When the (0 0 1) monoclinic Tl₂ZrBr₆ surface (space group C2/m, no. 12) (t_film = 12.2 Å) is calculated with optB88-vdW, the calculated band gap is 2.50 eV.

We ran HSE06 hybrid DFT on orthorhombic CoAsO₄ (space group Imma, no. 74) and found that its calculated widest gap near the Fermi level is 4.216 eV and its calculated gap between filled and empty levels is 4.216 eV.